Simulation summary

Calculations on a sheet of Sb3GaSeS3Te2 with PET-MAD-S 1.6 (machine-learned potential) (remark: doubtful: it relaxed to a cell whose proportions differ from the given one's by over 8%) yield an energy of mixing from Sb3GaSe4Te2 and Sb3GaS4Te2 as such sheets of 7.195 meV/atom.